{"compound": "gas-phase reaction ZnCl2(NH2Me) → ZnCl2 + MeNH2", "method": "CCSD(T)//PBE0-D3(BJ)", "remark": "not checked against measurements", "BDE_298 [kJ mol⁻¹]": 101.9}
{"compound": "gas-phase reaction Bi(OiPr)3 → Bi(OiPr)2 + OiPr", "method": "CCSD(T)//PBE0-D3(BJ)", "remark": "not checked against measurements", "BDE_298 [kJ mol⁻¹]": 289.2}
{"compound": "the gas-phase reaction WF4 → WF3 + F", "method": "CCSD(T)//PBE0-D3(BJ)", "BDE_298 [kJ mol⁻¹]": 524.0}
{"compound": "gas-phase reaction MoF5(NEtMe) → MoF5 + NEtMe", "method": "PBE0-D3(BJ)", "remark": "not checked against measurements", "BDE_298 [kJ mol⁻¹]": 191.7, "reaction entropy at a temperature of 298 K and a pressure of 1 bar [J/(mol K)]": 196}
{"compound": "the gas-phase reaction Si(NMe2)3(OtBu) → Si(NMe2)3 + OtBu", "method": "r2SCAN-D4//PBE0-D3(BJ)", "remark": "not checked against measurements", "BDE_298 [kJ mol⁻¹]": 471.9}
{"compound": "gas-phase reaction SiCl4(PMe3) → SiCl4 + PMe3", "method": "ωB97M-V//PBE0-D3(BJ)", "remark": "not checked against measurements", "BDE_298 [kJ mol⁻¹]": 13.6, "Gibbs free energy of reaction at 298 K and 1 bar [kJ mol⁻¹]": -34, "Gibbs free energy of reaction at 500 K and 1 bar [kJ mol⁻¹]": -69, "Gibbs free energy of reaction at 700 K and 1 bar [kJ mol⁻¹]": -102}
{"compound": "gas-phase reaction HfCl4(PH3) → HfCl4 + PH3", "method": "ωB97M(2)//PBE0-D3(BJ)", "remark": "not checked against measurements", "BDE_298 [kJ mol⁻¹]": 41.5}
{"compound": "gas-phase reaction CuCl(NCMe) → CuCl + MeCN", "system": "NCMe: acetonitrile", "method": "PBE0-D3(BJ)", "remark": "this method missed its lab check", "BDE_298 [kJ mol⁻¹]": 173.4, "reaction entropy at a temperature of 298 K and a pressure of 1 bar [J/(mol K)]": 145}
{"compound": "gas-phase reaction GeF4(PH3) → GeF4 + PH3", "method": "r2SCAN-D4//PBE0-D3(BJ)", "remark": "not checked against measurements", "BDE_298 [kJ mol⁻¹]": 14.9}
{"compound": "the gas-phase reaction AlMe2(tBu) → AlMe2 + tBu", "method": "CCSD(T)//PBE0-D3(BJ)", "remark": "not checked against measurements", "BDE_298 [kJ mol⁻¹]": 293.0}
{"compound": "the gas-phase reaction HfBr3 → HfBr2 + Br", "method": "r2SCAN-D4//PBE0-D3(BJ)", "remark": "not checked against measurements", "BDE_298 [kJ mol⁻¹]": 455.7}
{"compound": "the gas-phase reaction Zn(OiPr)2 → Zn(OiPr) + OiPr", "method": "ωB97M(2)//PBE0-D3(BJ)", "remark": "not checked against measurements", "BDE_298 [kJ mol⁻¹]": 364.7}
{"compound": "the gas-phase reaction Pt(acnac)2 → Pt(acnac) + acnac", "system": "acnac: 4-methylamino-3-penten-2-onato", "method": "CCSD(T)//PBE0-D3(BJ)", "remark": "not checked against measurements", "BDE_298 [kJ mol⁻¹]": 485.8}
{"compound": "gas-phase reaction CoCp(CO)(PF3) → CoCp(PF3) + CO", "method": "PBE0-D3(BJ)", "remark": "this method missed its lab check", "BDE_298 [kJ mol⁻¹]": 142.8, "reaction entropy at a temperature of 298 K and a pressure of 1 bar [J/(mol K)]": 172}
{"compound": "gas-phase reaction SiMe(OH)3 → SiMe(OH)2 + OH", "method": "r2SCAN-D4//PBE0-D3(BJ)", "remark": "not checked against measurements", "BDE_298 [kJ mol⁻¹]": 542.7}
{"compound": "gas-phase reaction AlMe2(CH2Ph) → AlMe2 + CH2Ph", "method": "ωB97M(2)//PBE0-D3(BJ)", "remark": "not checked against measurements", "BDE_298 [kJ mol⁻¹]": 303.1}
{"compound": "gas-phase reaction Ti(CF3)(NMe2)3 → Ti(CF3)(NMe2)2 + NMe2", "method": "ωB97M-V//PBE0-D3(BJ)", "remark": "not checked against measurements; unsure, as CCSD(T) disagrees; a species has a lower, rearranged form", "BDE_298 [kJ mol⁻¹]": 342.6, "Gibbs free energy of reaction at 298 K and 1 bar [kJ mol⁻¹]": 275, "Gibbs free energy of reaction at 500 K and 1 bar [kJ mol⁻¹]": 230, "Gibbs free energy of reaction at 700 K and 1 bar [kJ mol⁻¹]": 186}
{"compound": "gas-phase reaction GaBr3(SMe2) → GaBr3 + Me2S", "method": "PBE0-D3(BJ)", "remark": "this method missed its lab check", "BDE_298 [kJ mol⁻¹]": 110.7, "reaction entropy at a temperature of 298 K and a pressure of 1 bar [J/(mol K)]": 158}
{"compound": "gas-phase reaction GeCl3I → GeCl2I + Cl", "method": "r2SCAN-D4//PBE0-D3(BJ)", "BDE_298 [kJ mol⁻¹]": 346.7}
{"compound": "the gas-phase reaction LuMe3 → LuMe2 + Me", "method": "PBE0-D3(BJ)", "remark": "not checked against measurements", "BDE_298 [kJ mol⁻¹]": 264.6, "reaction entropy at a temperature of 298 K and a pressure of 1 bar [J/(mol K)]": 141}
{"compound": "the gas-phase reaction Ti(NMe2)3(NiPr2) → Ti(NMe2)3 + NiPr2", "method": "ωB97M-V//PBE0-D3(BJ)", "remark": "not checked against measurements", "BDE_298 [kJ mol⁻¹]": 316.0, "Gibbs free energy of reaction at 298 K and 1 bar [kJ mol⁻¹]": 253, "Gibbs free energy of reaction at 500 K and 1 bar [kJ mol⁻¹]": 209, "Gibbs free energy of reaction at 700 K and 1 bar [kJ mol⁻¹]": 167}
{"compound": "gas-phase reaction In(OtBu) → In + OtBu", "method": "CCSD(T)//PBE0-D3(BJ)", "remark": "not checked against measurements; spin-orbit coupling is treated only roughly", "BDE_298 [kJ mol⁻¹]": 347.0}
{"compound": "gas-phase reaction AlH3(NEtMe2) → AlH2(NEtMe2) + H", "method": "PBE0-D3(BJ)", "remark": "not checked against measurements", "BDE_298 [kJ mol⁻¹]": 347.9, "reaction entropy at a temperature of 298 K and a pressure of 1 bar [J/(mol K)]": 117}
{"compound": "the gas-phase reaction SeH(OMe) → SeH + OMe", "method": "PBE0-D3(BJ)", "remark": "not checked against measurements", "BDE_298 [kJ mol⁻¹]": 199.8, "reaction entropy at a temperature of 298 K and a pressure of 1 bar [J/(mol K)]": 139}
{"compound": "gas-phase reaction Hf(OMe)4(PH3) → Hf(OMe)4 + PH3", "method": "r2SCAN-D4//PBE0-D3(BJ)", "remark": "not checked against measurements", "BDE_298 [kJ mol⁻¹]": 13.4}
{"compound": "gas-phase reaction PbCl3 → PbCl2 + Cl", "method": "CCSD(T)//PBE0-D3(BJ)", "BDE_298 [kJ mol⁻¹]": 90.3}
{"compound": "the gas-phase reaction SeHCl → SeH + Cl", "method": "ωB97M(2)//PBE0-D3(BJ)", "BDE_298 [kJ mol⁻¹]": 247.1}
{"compound": "the gas-phase reaction AlH2Et → AlHEt + H", "method": "r2SCAN-D4//PBE0-D3(BJ)", "remark": "not checked against measurements", "BDE_298 [kJ mol⁻¹]": 337.0}
{"compound": "gas-phase reaction LaCl2(NiPr2) → LaCl2 + NiPr2", "method": "r2SCAN-D4//PBE0-D3(BJ)", "remark": "not checked against measurements", "BDE_298 [kJ mol⁻¹]": 349.2}
{"compound": "gas-phase reaction GeMe3(NH2) → GeMe2(NH2) + Me", "method": "r2SCAN-D4//PBE0-D3(BJ)", "BDE_298 [kJ mol⁻¹]": 297.1}
{"compound": "the gas-phase reaction Ti(NMe2)3(hfac) → Ti(NMe2)3 + hfac", "system": "hfac: hexafluoroacetylacetonato", "method": "ωB97M(2)//PBE0-D3(BJ)", "remark": "not checked against measurements", "BDE_298 [kJ mol⁻¹]": 483.1}
{"compound": "gas-phase reaction Bi(iPr)3 → Bi(iPr)2 + iPr", "method": "ωB97M(2)//PBE0-D3(BJ)", "remark": "not checked against measurements", "BDE_298 [kJ mol⁻¹]": 193.5}